r²SCAN+rVV10 gives BaMgP [P4/nmm] a quadrupole coupling size (Mg) of 1.17 MHz, a highest NQR line (Mg) of 0.351 MHz, a field gradient Vzz (P) of 0.58 ×10²¹ V/m² and a field gradient's asymmetry (P) of 0.00.
r2SCAN gives Al1 Na1 O8 Se2 [C2/m, #12] an elastic constant (C46) of -12.4 GPa.
r2SCAN gives ordered Sr₀.₅Ca₀.₅AuGe [P3̄m1, #164] a magnetisation of 0.078 T and a spin polarisation at Fermi level of -24 %.
r2SCAN gives Cl2 F4 Pt1 Rb2 [I4/mmm, #139] an energy of formation of -2.06 eV/atom.
r2SCAN gives Co1 Ir1 Nb2 Sn2 [Pm, #6] a shear modulus of 79.2 GPa, a Young's modulus of 207 GPa, a Poisson ratio of 0.30, a density of 9.99 g/cm³, a hydrostatic bulk modulus of 176 GPa and a universal anisotropy index of 0.03.
r2SCAN predicts that Mn2 Mo1 N1 Pt1 [P4/mmm, #123] has a resistivity times mean free path along worst axis of 8.98 ×10⁻¹⁶ Ω m².
r²SCAN+rVV10 gives Br1 I3 Rb2 Sr1 [Immm, #71] an electron mass (along a) of 0.36 m_e, an electron mass (along b) of 0.37 m_e and an electron mass (along c) of 0.39 m_e.
r2SCAN gives zinc sulfate [Cmcm, #63] a mean Bader charge (Zn) of 1.49 e, a mean Bader charge (S) of 4.10 e and a mean Bader charge (O) of -1.40 e.
r2SCAN gives ordered Ba₀.₅Ca₀.₅HPO₄ [P2₁/c, #14] a mean Bader basin volume (Ba) of 24.3 Å³, a mean Bader basin volume (Ca) of 11.8 Å³, a mean Bader basin volume (H) of 1.2 Å³, a mean Bader basin volume (P) of 2.8 Å³ and a mean Bader basin volume (O) of 15.5 Å³.
r²SCAN+rVV10 predicts that C₁₂H₁₄N₂NiO₄ [C2/c, #15] has a gap slope with pressure of -149 meV/GPa, a calculated gap slope with log volume of 5.17 eV, a calculated least direct gap slope with log volume of 5.12 eV, a log moment slope with log volume of -0.01 and a hydrostatic bulk modulus of 34.8 GPa.
r2SCAN predicts that Cu4GaGe [Cmcm] has a mean Bader basin volume (Cu) of 12.2 Å³, a mean Bader basin volume (Ga) of 15.6 Å³ and a mean Bader basin volume (Ge) of 15.4 Å³.
r2SCAN predicts that LaP₃O₉·3H₂O [P6̄, #174] has a hole mass (in the ab plane) of 17 m_e and a hole mass (along c) of 14 m_e.
r2SCAN predicts that Re1 Si1 Ti1 [P6̄2m, #189] has a mean interband ε2 from 800 to 2500 nm of 16.
r2SCAN gives Sc2Fe3Al [P63/mmc] a field gradient Vzz (Sc) of 0.31 ×10²¹ V/m², a field gradient's asymmetry (Sc) of 0.00, a quadrupole coupling size (Sc) of 1.68 MHz, a highest NQR line (Sc) of 0.359 MHz, a field gradient Vzz (Fe) of -6.51 ×10²¹ V/m² and a field gradient's asymmetry (Fe) of 0.31.
r²SCAN+rVV10 gives Cd1 Cl5 K1 Zn1 [C2/c, #15] an energy of formation of -1.66 eV/atom.
r2SCAN gives Ca1 La1 Zn3 [Cmcm, #63] an interband ε2 (3 eV) of 4.9 and an interband ε2 (5 eV) of 6.3.